Simulation summary

## bare (100) face of TiN, SiH3(NSi2H6) adsorbed on a full inhibitor layer of butanethiol (bound by BuSH → C4H9S* + ½ H2; 5.6 per nm²), A = 1.78 nm² per cell
rev-vdW-DF2//r²SCAN+rVV10 results
remark: not checked against measurements; the reference layer relaxed to a lower form
molecular adsorption energy (negative if bound): -0.30 eV

## bare Mo(110), reaction [C8H17O3P]H* + MoO2Cl2 → [C8H17O3P]MoOCl2(OH)* at a full inhibitor layer of octylphosphonic acid (bound by OctPO3H2 → PC8H18O3* + ½ H2; 5.9 per nm²), less one molecule per cell,, 1.54 nm² cell
rev-vdW-DF2//r²SCAN+rVV10 results
remark: not checked against measurements; an unconfirmed saddle; other bonds change too; the reference layer relaxed to a lower form
transition-state energy (relative to the separated reactants): 0.35 eV
activation barrier (from the adsorbed state): 1.11 eV